Calculated properties

* In4Se5 (Pbcm): HSE06 calculated band gap 2.30 eV
* Ta8SbSe (Pmm2, orthorhombic): r²SCAN, with faces that a learned potential relaxed and DFT didn't E_form of a 5 nm particle from MLFF-relaxed slabs not re-relaxed in DFT 0.182 eV per atom
* NbTaTi2C4 (I-4m2, tetragonal): r²SCAN bulk elastic modulus 297 GPa
* Ga4O5F2 (C2/m, monoclinic): G0W0 with spin-orbit coupling calculated band gap 5.23 eV
* GaNdSrO4 (P2_1/c, monoclinic), Si atom occupying a Ga lattice site (Si_Ga): r²SCAN, against HSE06's band edges (remark: 4f levels left out) donor depth below Ec 0.59 eV, depth of the defect's deepest level from the nearer band edge 0.59 eV
* Ni4La3(14-50) surface (R-3, rhombohedral), spin-unpolarized: r²SCAN surface formation energy 0.78 J/m^2
* NaCaScGeO5 (Cmme): r²SCAN mean atomic volume 13.3 A^3/atom
* Sc9Rb2Te12 (P-31m, trigonal): r²SCAN surface energy of the most stable facet and termination 0.24 J/m^2
* Mn3NaO7 (R-3, rhombohedral): r²SCAN (remark: the magnetic order is undecided) net spin moment 0.73 μB per atom
* CdMgCaP2 (P3m1, trigonal): r²SCAN hydrogenic donor binding energy 39.9 meV, hydrogenic donor radius 10.7 angstrom, static dielectric constant for point-charge screening 15.6
* Bi4RhNi (P2/m, monoclinic): r²SCAN E_form -0.09 eV per atom
* Al4Ta4Si2C9 (P-3m1, trigonal): r²SCAN G-modulus 169 GPa, elastic modulus (E) 410 GPa